Simulation summary

LDA predicts that monoclinic HfTaGe4 (C2/m) has a theoretical band gap of 0.00 eV.
r²SCAN+SOC gives hexagonal AlB2 (P6/mmm) a theoretical band gap of 0.00 eV.
LDA gives AlBN2 (Pmn21) a theoretical band gap of 4.06 eV.
rSCAN gives rhombohedral CaYAsS (R3m) a theoretical band gap of 0.69 eV.
LDA (VWN) gives tetragonal BaIrRhB2 (I-4m2) a theoretical band gap of 0.00 eV.
HSE06 predicts that tetragonal NiPdAu2In8 (I4/mmm) has a theoretical band gap of 0.00 eV.
HSE12 predicts that 1T-SnSe2 (P-3m1) has a theoretical band gap of 1.52 eV. In the lab, SnSe2 (P-3m1) shows a band gap of 1.03 eV.
LDA predicts that MgHgTe2 (P3m1) (on the lattice of CdHgTe2) (remark: doubtful: the gap is so narrow that the bands may be crossed or inverted) has a theoretical band gap of 0.10 eV.